Simulation summary

Within GW (G0W0@PBE), GaAlN2 [P3m1] (+1.6% biaxial strain in the (0001) plane) is found to have a theoretical VBM–CBM gap of 4.0 eV. Within HSEsol, InGaNSb [P222$_{1}$] is found to have a theoretical VBM–CBM gap of 0.0 eV.